Computed values

compound, system, functional, closest nonbonded contact between adsorbate C and surface Al [Å]
pyrrole adsorbed on bare NiAl(110), "molecular adsorption, coverage 1.08 nm⁻²", r2SCAN+rVV10, 3.07